Simulation summary

[PET-MAD-S 1.6 (machine-learned potential)] ordered Sn0.2Si0.8 in I-4m2, -1% (001) biaxial strain: mean atomic volume = 22.5 Å³/atom
[DFT-r2SCAN] CaCoNiSi2 in Imma: ρ = 4.769 g cm⁻³, average nearest-neighbor distance = 2.414 angstrom, a = 5.518 angstrom, unit cell dimension b = 19.69 angstrom, c = 5.483 angstrom
[TPSS] Ta4Fe5Ge in P4/mmm, lattice fixed to that of V4Fe5Ge: net spin moment = 0.37 μB/atom
[DFT-HSE06] BaTiAs2O8 in P-3, +4.5% (0001) biaxial strain: strain perpendicular to the (0001) plane = -4.018 %
[DFT-HSE06] Ba3SrNb2O9 in P-3m1, sheared by +4.5% between the [0001] and [11-20] axes: calculated minimum direct band gap = 4.425 eV
[DFT-PBEsol] Hf2CAs in P63/mmc, lattice fixed to that of Hf2CSb: stiffness matrix element C33 = 149.1 GPa, stiffness matrix element C44 = 78.63 GPa, Hill-averaged Poisson ratio = 0.276, aggregate compressional wave velocity V_P = 4.095 km s⁻¹, S-wave velocity of the polycrystalline material = 2.277 km s⁻¹, Debye characteristic temperature from elastic data = 294.1 K
[DFT-r2SCAN] TlUF6 in R-3: mean atomic volume = 17.2 Å³/atom
[DFT-HSE06] TaMnNiRh in I-4m2, +1.5% [001] uniaxial strain (remark: doubtful: it relaxed to a cell whose proportions differ from the given one's by over 8%): mean atomic volume = 14.2 Å³/atom
[DFT-r2SCAN] ordered TiTa0.5Nb0.5Co6 in P4/mmm, -0.8% [100] uniaxial strain: density of electronic states g(E) within roughly 0.4 eV on either side of the Fermi level = 1.002 states/eV per atom, E(ε) − E(0) = 0.575 meV/atom, applied uniaxial stress (σ > 0 for tension) = -1.933 GPa
[DFT-r2SCAN] CuCo2Sn2 in Pmma, +1.6% (100) biaxial strain: net spin moment = 0.35 μB/atom
[PET-MAD-S 1.6 (machine-learned potential)] RbKZnTe in F-43m (remark: without LO-TO splitting): ω_max(Γ) = 102 1/cm
[DFT-PBEsol] Zr4Pt2NiPd in P1, P1 order with 67% unlike pairs: formation energy per atom = -0.83 eV atom⁻¹